Calculated properties

the transition state of the gas-phase protolysis Rh(C2H4)2(acac) + N2H4 → Rh(NH2NH)(C2H4)2 + Hacac, singlet path; Hacac: acetylacetone (enol), acac: acetylacetonate / ωB97X-D3(BJ) / forming H–O bond length 0.99 Å / Mayer's bond order for the nascent hydrogen-oxygen bond 0.89
RC of the gas-phase protolysis Cu(acac)2 + (CH3)3CNH2 -> Cu((CH3)3CNH)(acac) + Hacac, doublet; Hacac: acetylacetone (enol), acac: acetylacetonate / ωB97X-D3(BJ) / d(H–O) for the bond formed by the reaction 2.88 Å / Mayer bond index of the H-O bond that the reaction creates 0.00